Compound & Symmetry & System & Theory & Remark & Result \\
\hline
β-ZrF4(-111) surface & - & reaction Zr(C2H5)2* + F* + Zn(C2H5)2(g) → Zr(C2H5)3* + ZnF(C2H5)(g) at a top Zr atom (originally bonded to 6 F), periodic surface cell, 1.80 nm² in area & HSE06-D3(BJ)//r2SCAN+rVV10 & not checked against measurements & reaction energy of the ligand uptake step 1.83 eV \\
amorphous In-Zn oxide (In:Zn = 5:1) & - & O atom (bonded to 4 In; 3.91 Å from the defect) at an O vacancy holding two H (charge 0; as two H on metals; the missing O was bonded to 3 In; nearest metals In at 1.8 Å, In at 2.2 Å, In at 2.3 Å, In at 3.1 Å and In at 3.3 Å) & DFT-r2SCAN & not checked against measurements; a learned potential made the glass; includes a lasting rearrangement of the glass; with the core hole its sign may differ & O 1s XPS binding energy shift (initial-state approximation) referenced to the mean of all O sites in the defect-free film 0.20 eV; initial-state O 1s core-level binding energy shift relative to the same atom in the defect-free structure 0.01 eV \\
the reaction Ru(cymene)(chd)* + O* → Ru(cyclo[C(CH(CH3)2)CHCHC(CH2)CHCH])(chd)* + OH* on Ru(0001) precovered with 7.5 O per nm² & - & 1.59 nm² cell, chd: 1,3-cyclohexadiene, cymene: p-cymene & optB88-vdW//rev-vdW-DF2 & the same calculation in rev-vdW-DF2 missed its lab check on clean surfaces' barriers; includes a transfer of charge that depends on the cell, and is probably overstated & activation energy E_a (reference: reactants adsorbed separately) 1.60 eV \\
Pca2_1 HfO2 (101) slab in vacuum (8 cation layers) & - & c-axis polarization, 1 HF added to each side of the slab, in-plane cell area 36 Å² & r2SCAN+rVV10 & not checked against measurements; it may have no barrier to the lower form; sensitive to the arrangement of H; only metastable & vacuum level offset ΔE_vac (positive polar face minus negative polar face) -2.61 eV \\
antimonselite (diantimony triselenide) & - & W interstitial & r2SCAN+rVV10 & this charge state isn't settled & W–Se nearest-neighbour bond length for charge -4 2.58 Å \\
2-atom cobalt cluster adsorbed on the α-cristobalite SiO2(101) surface bearing 2.4 trimethylsiloxy and 2.4 OH groups per nm² & - & most stable structure located, not reacted with the substrate & rev-vdW-DF2 & the same calculation in r2SCAN+rVV10 missed its lab check; may include a change of the surface itself; an atom lies within the surface; rests on an intact structure that is metastable against reacting with the surface & E_b = [n E_adatom/slab − E_cluster/slab − (n − 1) E_slab]/n 1.26 eV; E_detach (one atom to an isolated adatom) 2.51 eV \\
RhAl (rhodium aluminide) & No. 221 & Ar diffusing interstitially, p(Ar) = 1 bar, dilute-solution approximation, compound formation neglected & r2SCAN + harmonic transition-state theory & not checked against measurements; the small cell strains the interstitial, raising its energy; the small cell strains the saddle, raising its energy; a lower path may have been missed & log10 permeability in atoms/(m·s) at 100 °C -168.9; log10 permeability in atoms/(m·s) at 400 °C -86.7; log10 permeability in atoms/(m·s) at 800 °C -48.6 \\
fluorinated m-ZrO2(-111), F areal density 18.0 × 10¹⁴ cm⁻² & - & top Zr atom (originally bonded to 6 F; already out on the surface, 6.4 Å from its lattice site) carrying 1 tfac (the surface has 1 F fewer; tfac = trifluoroacetylacetonate), rebuilt surface, 1.33 nm² simulation cell & r2SCAN+rVV10 & the surface has many rebuilt forms, and lower ones may exist; the surface is metastable, as it has a lower form & Bader atomic charge of Zr 2.82 e; net Bader charge of all ligands -0.54 e; Δz of the Zr atom (positive outward) -0.13 Å; length of the shortest bond between Zr and a surface atom 2.07 Å; number of remaining Zr–surface bonds 3 \\
InGaZnO4 (indium gallium zinc oxide) & No. 10 & Sn replacing Ga adjacent to Zn on the Ga site, no cation disorder, net spin moment per supercell 1 μB in charge state +1 and 0 μB in charge state 0 & DFT-HSE06 & - & mass-weighted atomic displacement between the relaxed +1 and 0 charge states 3.00 amu^½ Å; max. atomic displacement, +1/0 0.17 Å \\
bare (110)-oriented Mo & - & band of the Co-C stretch of CH bonded to two C and Co (one mode per cell) at the reacting site after the step CoCp(CO)2 → Co(C5H5)(CO)* + CO*, computational cell 1.1 nm² in area & DFT-PBEsol & not checked against measurements; the product may have lower forms & surface-normal component of the infrared intensity per cell 0.2 km/mol \\
wurtzite AlN with In on 16.7% of the cation sites and La on 16.7% of the cation sites & - & stress-free, one quasi-random Al32In8La8N48 cell & DFT-HSE06 & this method missed its lab check & computed bandgap energy (counting any defect levels) 2.8 eV \\
amorphous In-Ga-O with In:Ga = 2:1 & - & O atom (neighbours Ga at 1.88 Å (which has 5 O), In at 2.11 Å (6 O), In at 2.11 Å (6 O); 3.14 Å from the defect) at interstitial H (charge -1; as H on metal; nearest metals In at 1.8 Å, Ga at 2.5 Å, Ga at 2.8 Å, Ga at 2.9 Å and Ga at 3.0 Å) & HSE06 on r2SCAN geometries & such values missed their lab check; a learned potential made the glass; usually not the lowest form at this charge; includes a lasting rearrangement of the glass & C_Q(¹⁷O) 5.72 MHz; quadrupolar asymmetry 0.18 \\
Co(CO)4(ads) on (Al,Co)-terminated CoAl(110) with CO(ads) already present at 4.4 nm⁻² & - & slab area 0.91 × 10⁻¹⁴ cm² per cell & rev-vdW-DF2 & an adsorbed state may be short-lived; it may split as it lands & net adsorbate charge (Bader partitioning of the electron density) -1.30 e; Δφ on adsorption 0.29 eV; highest harmonic vibrational frequency of the adsorbate 2041 1/cm \\
otherwise clean Ge(001)-2×1 & - & reaction GeCl3* → GeCl2* + Cl* (decomposition of an adsorbed fragment; the group's Cl moves to a surface Ge atom that is two bonds from its site, and its Ge atom bonds to a surface Ge atom that is bonded to its site) at neighbouring atoms of two dimers in one row (Ge-GeCl3 and Ge-Cl), 2.56 nm² cell & rev-vdW-DF2//r2SCAN+rVV10 & not checked against measurements; other bonds change too; the surface rearranged as it relaxed & ΔE_rxn 0.30 eV \\
TiN(100) (clean surface) & - & surface Ti atom (bonded to 5 N, and to Zn of the adsorbate; level with the adsorbate-free surface's top heavy atom; one of 2 alike) beside the adsorbed product of the step ZnEt2 → ZnEt* + Et*, adsorbate coverage of 0.86 per nm² & r2SCAN ΔSCF on r2SCAN+rVV10 geometries & its lab check passed, but had no case like this; the product may have lower forms & Ti 2p3/2 binding energy shift relative to the substrate peak 0.02 eV; initial-state contribution to the Ti 2p3/2 core-level shift relative to the substrate peak -0.05 eV; final-state contribution to the Ti 2p3/2 core-level shift relative to the substrate peak 0.07 eV \\
NbSi2 (niobium disilicide) & No. 180 & Ru replacing Nb & RPBE on r2SCAN geometries & not checked against measurements & Ru impurity formation energy, referenced to bulk Ru and bulk Nb 0.76 eV \\
SiC (carborundum) & No. 216 & Li interstitial at the C-core 90° Shockley partial dislocation, Burgers vector 1/6⟨112⟩, line along ⟨110⟩, glide plane (111), core structure: glide set, with the double-period reconstruction, one defect per 12.3 Å of line & HSE06 on r2SCAN geometries & not checked against measurements & stable q (core site, E_F − E_V = E_g/2) 1 e; thermodynamically stable defect charge state in bulk, midgap Fermi level 1 e \\
gas-phase ligand exchange MoO2(acac)2 + BH3 → MoH(O)2(acac) + BH2OC(CH3)(CHC(CH3)(O)) & - & acac: acetylacetonate & PBE0-D3(BJ)//ωB97X-D3(BJ) (ωB97X-V for some structures) & not checked against measurements & enthalpy of the singlet transition state for step 1 of 2 relative to the separated reactants at 298 K -28.4 kJ mol⁻¹ \\
rutile TiO2(110) slab chlorinated to 2.6 terminal Cl and 2.6 bridging Cl per square nanometer & - & etch step *TiCl2 + *O + HF(g) + HF(g) → *TiCl2-F + *O-H + HF(g), where F is shared with Ti (HF splitting its H-F bond over TiCl2 and O, with a second HF as the proton's relay), starting coordination of one Ti at the site: 4 O at 1.83, 1.84, 1.96, 2.01 Å + 2 Cl at 2.47, 2.50 Å, A_cell = 1.15 nm² & r2SCAN+rVV10 & includes the strain of a crowded layer; sensitive to the slab's thickness & ΔZPE of co-adsorption of both reactants, pre-reaction 0.11 eV \\
amorphous In-Ga oxide (In:Ga = 1:5) & - & O atom (bonded to 1 In and 2 Ga; 3.61 Å from the defect) at an O vacancy with two H 3.9 and 4.1 Å away (charge 0; as two H on metals; the missing O was bonded to 3 Ga; the metals nearest to the vacant site are Ga at 2.1 Å, Ga at 2.1 Å, Ga at 2.8 Å, Ga at 2.9 Å and Ga at 2.9 Å) & HSE06 on r2SCAN geometries & such values missed their lab check; a learned potential made the glass; includes a lasting rearrangement of the glass & C_Q(¹⁷O) 4.94 MHz \\
2D Ge2STe (SnS prototype), top Ge+S, bottom Ge+Te & - & undisplaced configuration, lattice relaxed independently & DFT (LDA) & not checked against measurements; the gap closes away from the polar form, so it's sensitive to the k-mesh & energy measured from that of the polar phase 90.12 meV per 4-atom cell \\
amorphous Ga-Zn-O with Ga:Zn = 5:1 & - & O atom (bonded to 3 Ga; 2.71 Å from the defect) at an O vacancy holding two H (charge 0; as two H on metals; the missing O was bonded to 3 Ga; nearest metals Ga at 1.7 Å, Ga at 1.9 Å, Ga at 2.0 Å, Ga at 3.2 Å and Zn at 3.2 Å) & DFT-r2SCAN & such values missed their lab check; a learned potential made the glass; includes a lasting rearrangement of the glass & C_Q(¹⁷O) 5.61 MHz; quadrupolar asymmetry 0.20 \\
sapphire (aluminum(III) oxide) & - & Ge replacing Al adjacent to Si replacing Al, charge -1, spin 1/2, about C3 symmetry, nucleus: Si with 6 O at 1.77 to 1.87 Å, part of the defect, 3.29 Å from the atom with the most spin & PBEsol on HSE06 geometries & this charge is never the stable one; the isotropic part lacks core polarization & isotropic ²⁹Si hyperfine parameter A_iso 2.02 MHz; anisotropic part b of the silicon-29 hyperfine interaction (where A∥ = a + 2b) -0.48 MHz \\
surface reaction Ni(CH2CHCH2)(CH2CHCH)_ads → Ni(CH2CHCH2)_ads + CH2CHCH_ads on NiAl(100), Al termination & - & - & optB88-vdW//rev-vdW-DF2 & the same calculation in rev-vdW-DF2 missed its lab check & activation energy from the adsorbed reactant 0.55 eV \\